DFT results

According to r²SCAN+rVV10, Tl2Nb4O11 (C2/c) has a crystallographic density Dx of 7.37 g/cm³, an energy above the lowest-energy combination of other phases of -12 meV per atom and a cohesive energy of 6.33 eV/atom.